Computed values

hexagonal gallium mononitride, Mn-vacancy pair ($\mathrm{Mn_{Ga}}$–$\mathrm{Va_{Ga}}$), spin-polarized, total moment 2 μB at charge state -1 and 3 μB at charge state -2 | DD-r2SCAN (remark: the spin is unsure; may be a broken-symmetry spin state) | ΔQ in the one-dimensional configuration coordinate diagram (-1/-2): 1.70 amu^½ Å | maximum displacement of any atom between the q = -1 and q = -2 geometries: 0.11 angstrom